DFT results

Crystal & Case & Theory & Remark & Quadrupole coupling C_Q of ¹¹⁵In [MHz] & Field-gradient asymmetry η \\
\hline
amorphous oxide of In and Ga in the atomic ratio 2:1 & In atom (bonded to 4 O; to 6 O without the defect; 2.39 Å from the defect) at interstitial H (charge -1; as a hydroxyl; nearest metals Ga at 2.3 Å, In at 2.4 Å, In at 2.5 Å, In at 2.7 Å and In at 2.8 Å) & DFT-r2SCAN & such values missed their lab check, which had only other elements; a learned potential made the glass; it may ionize in a larger cell; metals trap two of the electrons, and in HSE06 such forms are almost never as stable as charge +1 & -184 & 0.84 \\